a-InGaZnO (In:Ga:Zn = 2:1:1), In atom (bonded to 6 O; 3.15 Å from the defect) at interstitial H (charge -1; as H on metal; nearest metals In at 1.8 Å, In at 1.9 Å, Zn at 2.7 Å, Zn at 3.0 Å and In at 3.2 Å)
functional: HSE06 on r2SCAN geometries
remark: such values missed their lab check, which had only other elements; a learned potential made the glass; usually not the lowest form at this charge
¹¹⁵In C_Q: -175 MHz

reaction Ni(acac)2* → Ni(acac)* + acac* on Al/Ni-terminated NiAl(110) precovered with 7.3 CH3 per nm², 1.64 nm² cell, acac: acetylacetonate
functional: harmonic transition-state theory on rev-vdW-DF2
remark: this method missed its lab check on clean surfaces' barriers; the layer rearranges into a higher form than its reference, and a lower one may exist; getting through the layer probably has a higher barrier; DFT didn't follow the whole path; may be too fast, as any rise to the separated fragments isn't counted
log₁₀ of the forward rate constant k_f (s⁻¹) at 200 °C: 9.0
log₁₀ of the forward rate constant k_f (s⁻¹) at 300 °C: 9.7
log₁₀ of the forward rate constant k_f (s⁻¹) at 400 °C: 10.1
log10 of the reactive uptake coefficient at 300 °C, excluding site blocking by the layer: -1.6